DFT results

DFT (r2SCAN) predicts that Ba2TbAg5S6 in #12 has a distance to the next valence band of 0.32 eV.
DFT (r2SCAN) predicts that CaMgS2 in #63 has a distance to the next valence band of 0.05 eV.